First-principles data

1. clean Co(0001) compared with amorphous HfO2 with an OH density of 6.7 nm⁻², initial uptake of MoO2Cl2 after the inhibitor (dimethylamino)trimethylsilane (100 Pa; a full layer wherever it stays), precursor pressure of 10 Pa: transition-state theory on optB88-vdW//r²SCAN+rVV10 (no better than guessing on published processes) (remark: r2SCAN+rVV10 missed its lab check on sticking probabilities; first steps on ideal surfaces, not a film's selectivity; one patch of a glass that a learned potential made; this approach missed its lab check on selectivity; uptake on Co(0001) is rough) log10 of the relative uptake rate on Co(0001) versus HfO2 at 250 °C 2.3